First-principles data

- Rh2Ge3Te3 in P1, (100) surface: r²SCAN+rVV10 (remark: may be polar) surface energy γ 0.9 J/m2
- Ni₃Ga₂Ge (nickel gallium germanide) in P2₁2₁2₁: r2SCAN formation energy -0.3 eV/atom
- BO (boron monoxide) in R3̄m: HSE06 theoretical direct band gap 5.08 eV
- CsGaSi2As4 in I-4m2: HSE06+D3 D_calc 4.85 g cm⁻³, E_hull (compound itself excluded from the hull) 119 meV/atom
- Mg₁₁As₄Se₅ in I4̄m2: r2SCAN Young's modulus 61 GPa
- Rb₂MgO₂ (rubidium magnesium oxide) in P4₂/mbc: HSE06 theoretical bandgap energy 2.6 eV
- intermetallic Ca₄₈HfAl₁₇ in P1̄: r2SCAN shear modulus μ 19 GPa, Young's modulus 47 GPa
- ZnO2 in Pa-3: PBEsol D_calc 5.61 g cm⁻³, E_hull (compound itself excluded from the hull) 221 meV/atom [measured: density = 5.6 g/cm³ (cubic, X-ray density, Z = 4)]
- SnSi₂N₄(112̄0) slab in R3̄: r2SCAN E_vac − E_VBM 5.6 eV
- Rb₂MgH₄ (rubidium magnesium hydride) in Pnma, (001) slab: r2SCAN surface energy γ 0.2 J/m2
- Sr₁₂Ca₄BiAs₃Te₁₀ in R3̄m: r²SCAN+rVV10 shear modulus μ 22 GPa, Young's modulus 56 GPa
- NiZn₁₅Si₁₆P₃₂ in P2: r2SCAN D_calc 3.42 g cm⁻³, E_hull (compound itself excluded from the hull) 13 meV/atom, cohesive energy Ec 3.67 eV/atom